Computed values

Task: estimate the DFT (PBEsol) result for interstitial Mn in ZrSiO4 (I41/amd) (in the lowest form on its migration path) (remark: not checked against measurements).
Answer: relaxation volume (charge 0) 10.3 Å³